Simulation summary

- GeMoSi7W3 (space group Amm2), under biaxial strain of +3% in the (010) plane: DFT-PBE density of states within about 0.4 eV of the Fermi energy 0.206 states/eV per atom, energy relative to the unstrained structure 34.32 meV atom⁻¹, direction-averaged in-plane stress σ_ip (positive for tension) 12.37 GPa
- Al3Ga4InN8 (space group Cm), +1% axial strain in the [001] direction: DFT-PBE average volume per atom 11.9 A^3/atom